Compound & Case & Theory & Remark & Ta 4f7/2 initial-state shift vs. Ta bound to 5 F in TaF5(g) [eV] \\
\hline
α-cristobalite SiO2(101) with 2.4 OSiMe3 and 2.4 OH per nm² & Ta atom (bonded to 5 F, and to O of the surface) of intact adsorbed TaF5, coverage 0.61 per nm² & r2SCAN ΔSCF on r2SCAN+rVV10 geometries & not checked against measurements; one of several forms of this termination; less sure for a transition metal in a compound & -0.96 \\